Q: What does B2GP-PLYP-D3(BJ)//ωB97X-D3(BJ) give for gaseous Mo(CO)2(N2)⁻ (doublet, anion of: dicarbonyl(dinitrogen)molybdenum)?
A: The electronic energy of the S = 3/2 state relative to the S = 1/2 state is 0.78 eV.

Q: What does ωB97M-V//ωB97X-D3(BJ) give for gaseous Ta(SH)2 (name: bis(sulfanyl)tantalum) (remark: a ground state's spin is unsure)?
A: The electronic energy of the S = 3/2 state relative to the S = 1/2 state is 0.19 eV.

Q: What does B2GP-PLYP-D3(BJ)//ωB97X-D3(BJ) give for gaseous Zr(OEt) (name: ethoxozirconium) (remark: spin-contaminated)?
A: The electronic energy of the S = 3/2 state relative to the S = 1/2 state is 0.45 eV.

Q: What does r2SCAN-D4//ωB97X-D3(BJ) give for gaseous PtOCl (name: chlorooxoplatinum) (remark: a ground state's spin is unsure)?
A: The electronic energy of the S = 3/2 state relative to the S = 1/2 state is 0.25 eV.

Task: estimate the r2SCAN-D4//ωB97X-D3(BJ) result for gaseous MoOCl(OMe)⁻ (doublet, anion of: chloro(methoxo)oxomolybdenum).
Answer: electronic energy of the S = 3/2 state relative to the S = 1/2 state 0.14 eV

Q: What does B2GP-PLYP-D3(BJ)//ωB97X-D3(BJ) give for gaseous RuO2Cl2⁻ (doublet, anion of: dichlorodioxoruthenium)?
A: The electronic energy of the S = 3/2 state relative to the S = 1/2 state is 0.21 eV.

Task: estimate the B2GP-PLYP-D3(BJ)//ωB97X-D3(BJ) result for gaseous Mo(C4H6)(CO)⁺ (doublet, cation of: (butadiene)(carbonyl)molybdenum) (remark: a ground state's spin is unsure).
Answer: electronic energy of the S = 3/2 state relative to the S = 1/2 state 0.25 eV

Q: What does B2GP-PLYP-D3(BJ)//ωB97X-D3(BJ) give for gaseous MoOCl(NH2)⁻ (doublet, anion of: amidochlorooxomolybdenum)?
A: The electronic energy of the S = 3/2 state relative to the S = 1/2 state is 0.37 eV.

Task: estimate the PBE0-D3(BJ)//ωB97X-D3(BJ) result for gaseous RhF5⁻ (doublet, anion of: rhodium pentafluoride).
Answer: electronic energy of the S = 3/2 state relative to the S = 1/2 state 0.43 eV

Q: What does B2GP-PLYP-D3(BJ)//ωB97X-D3(BJ) give for gaseous PdO2⁻ (doublet, anion of: palladium dioxide) (remark: a ground state's spin is unsure)?
A: The electronic energy of the S = 3/2 state relative to the S = 1/2 state is 0.17 eV.

Q: What does r2SCAN-D4//ωB97X-D3(BJ) give for gaseous Co(SiH3)(CO)⁺ (doublet, cation of: carbonyl(silyl)cobalt)?
A: The electronic energy of the S = 3/2 state relative to the S = 1/2 state is 0.48 eV.

Task: estimate the B2GP-PLYP-D3(BJ)//ωB97X-D3(BJ) result for gaseous TaMeCl2⁻ (doublet, anion of: dichloro(methyl)tantalum) (remark: a ground state's spin is unsure).
Answer: electronic energy of the S = 3/2 state relative to the S = 1/2 state 0.14 eV

Q: What does B2GP-PLYP-D3(BJ)//ωB97X-D3(BJ) give for gaseous IrFCl2⁻ (doublet, anion of: dichlorofluoroiridium)?
A: The electronic energy of the S = 3/2 state relative to the S = 1/2 state is 0.18 eV.

Q: What does ωB97M-V//ωB97X-D3(BJ) give for gaseous IrF(CO)⁺ (doublet, cation of: carbonylfluoroiridium)?
A: The electronic energy of the S = 3/2 state relative to the S = 1/2 state is 0.17 eV.

Task: estimate the B2GP-PLYP-D3(BJ)//ωB97X-D3(BJ) result for gaseous RuO⁺ (doublet, cation of: ruthenium monoxide) (remark: a ground state's spin is unsure).
Answer: electronic energy of the S = 3/2 state relative to the S = 1/2 state 0.03 eV

Q: What does ωB97M-V//ωB97X-D3(BJ) give for gaseous MoOClBr⁻ (doublet, anion of: bromochlorooxomolybdenum)?
A: The electronic energy of the S = 3/2 state relative to the S = 1/2 state is 0.29 eV.

Task: estimate the PBE0-D3(BJ)//ωB97X-D3(BJ) result for gaseous Ru(MeCp)(NH2)⁻ (doublet, anion of: amido(methylcyclopentadienyl)ruthenium).
Answer: electronic energy of the S = 3/2 state relative to the S = 1/2 state 0.60 eV

Q: What does ωB97M-V//ωB97X-D3(BJ) give for gaseous MoCp(allyl)⁻ (doublet, anion of: (allyl)(cyclopentadienyl)molybdenum) (remark: a ground state's spin is unsure)?
A: The electronic energy of the S = 3/2 state relative to the S = 1/2 state is 0.13 eV.

Task: estimate the B2GP-PLYP-D3(BJ)//ωB97X-D3(BJ) result for gaseous Mo(CO)2(PMe3)⁺ (doublet, cation of: dicarbonyl(trimethylphosphine)molybdenum).
Answer: electronic energy of the S = 3/2 state relative to the S = 1/2 state 0.59 eV